{"compound": "SiCl4 adsorbed on hydroxylated monoclinic ZrO2(-111), with 4.5 bridging OH per nm²", "system": "coverage 0.75 per nm², intact", "method": "RPA+rSE@PBEsol//r2SCAN+rVV10", "remark": "not checked against measurements; partly dissociated, with a bond stretched by over 18%; a bond of the surface opens", "adsorbate binding energy Eb (more negative = stronger binding) [eV]": -2.01}
{"compound": "diffusion of the Al self-interstitial along the coincidence interface of RuAl(110) with Ti-terminated TiN(111)", "system": "matched at 13:21 surface cells, rotated by 11.3°, TiN strained by 1.7% and -1.2%", "method": "DFT (PBEsol)", "remark": "the same calculation in r2SCAN missed its lab check; an idealized interface; the defect's lowest form includes an antisite, and might come apart", "energy of the defect at the boundary minus that of the same defect in bulk RuAl [eV]": -1.96}
{"compound": "the gas-phase dissociative electron attachment e⁻ + HfCp(OH) → HfCp⁻ + OH", "method": "PBE0-D3(BJ)//ωB97X-D3(BJ)", "remark": "not checked against measurements", "thermodynamic threshold energy at 0 K [eV]": 5.12}
{"compound": "a-Al2O3 slab with 7.2 surface OH per nm²", "system": "reaction O-H* + Hf(MeCp)2Me(OMe) → O-Hf(MeCp)2(OMe)* + CH4 (Hf(MeCp)2Me(OMe) = methoxo(methyl)bis(methylcyclopentadienyl)hafnium), 2.22 nm² cell", "method": "rev-vdW-DF2//r2SCAN+rVV10", "remark": "not checked against measurements; one patch of a glass that a learned potential made; the slab has a lower form", "energy change of reaction from isolated reactants to adsorbed products [eV]": -2.49, "reaction energy between isolated reactants and isolated products [eV]": -2.25, "by-product desorption energy [eV]": 0.24}
{"compound": "polar orthorhombic (Pca21) ZrO2 with Ti on 6.25% of the cation sites", "system": "(001) film at +1% biaxial strain, one quasi-random Zr30Ti2O64 cell", "method": "DFT (PBEsol)", "remark": "not checked against measurements", "mean static relative permittivity at constant strain": 30.0, "out-of-plane static relative permittivity of the film, strain-clamped": 31.9, "orientationally averaged ε∞": 5.62, "εaa(0) at fixed strain, a being the long axis": 24.6, "κ along b (static, fixed strain)": 33.5, "εcc(0) at fixed strain, c being the polar axis": 31.9}
{"compound": "2H-WS2", "space_group": "P63/mmc", "system": "Ce on W's site", "method": "hybrid DFT (HSE06)", "remark": "a lower state may be missing; not checked against measurements", "most positive thermodynamically stable charge state [e]": 0.00}
{"compound": "CH2NC(ads) on IrAl(110) with Al/Ir termination", "method": "r2SCAN+rVV10//rev-vdW-DF2", "remark": "the same calculation in rev-vdW-DF2 missed its lab check", "formation energy taking CH4(g), NH3(g) and H2(g) as reference states [eV]": 3.33}
{"compound": "rutile TiO2 with 1 Ca for Ti and 2 Ta for Ti in 16 formula units", "system": "lowest arrangement found, stress-free, space group P1, the ideal rutile cell's axes a ≤ b", "method": "r2SCAN+rVV10", "remark": "this method missed its lab check; the rutile cell can't hold a distortion that may lower it; functionals disagree on how polar it is; the cell is polar, so this may be a frozen ferroelectric's response; undoped rutile TiO2 comes out much too soft", "a-axis soft-mode frequency [1/cm]": 131, "soft-mode wavenumber along b [1/cm]": 131, "frequency of the soft mode polarized along c [1/cm]": 70, "fraction of the a-axis ionic permittivity due to the soft mode": 0.23, "relative contribution of the soft mode to the lattice dielectric constant along b": 0.13, "fractional soft-mode contribution to ε_ion along c": 0.10}